Zr4Cu3As8 (P-4m2) by DFT (r2SCAN) → mean Bader basin volume (Zr) 14.0 Å³, mean Bader basin volume (Cu) 13.1 Å³, mean Bader basin volume (As) 21.3 Å³
Ti₂Pb₂BaO₇ (R32) by r²SCAN shifted to the HSE06 gap → refractive index at long wavelengths 1.98, electronic permittivity 3.91, refractive index at 589 nm 2.04, birefringence at long wavelengths 0.106, birefringence at 589 nm 0.120, Abbe number 23
Ba2In3Ge (Pmm2) by DFT (r2SCAN) → absorption of a small sphere in water (400 to 700 nm) 14 μm²/μm³, absorption of a small sphere in water (700 to 1350 nm) 5.4 μm²/μm³
Au₃CuLa₂ (Pmm2) by DFT (r2SCAN) → reflectance (450 nm) 42 %, reflectance (550 nm) 47 %, reflectance (633 nm) 67 %, reflectance (650 nm) 70 %
Al₂Zn₄Ti₃ (C2/m) by DFT (r2SCAN) → elastic constant (C11) 241 GPa, elastic constant (C12) 67.4 GPa, elastic constant (C13) 47.6 GPa, elastic constant (C22) 243 GPa, elastic constant (C23) 64.6 GPa, elastic constant (C33) 234 GPa
GaRh₆Ru (P4/mmm) by DFT (r2SCAN) → unscreened plasma energy of free electrons 5.43 eV, least unscreened plasma energy over polarisations 3.66 eV, plasmonic quality −ε1/ε2 at 633 nm 0.75, sunlight absorbed by an opaque piece 23 %, daylight through a 10 nm film 10 %, width of hyperbolic range 0.00 eV
Al₂AgIr₂NiTi₂ (P-4m2) by DFT (r2SCAN) → states at the Fermi level 0.52 per eV per atom
InGd (Pmmm) by DFT (r2SCAN) → log moment slope with log volume 0.06, hydrostatic bulk modulus 57.1 GPa